Computed values

When trigonal PbZnS2 in #156 is calculated with PBE, the volume is 26.9 Å³ per atom.

We ran PBE on rhombohedral LiBiO3 in #167 and found that its volume is 12.4 Å³ per atom.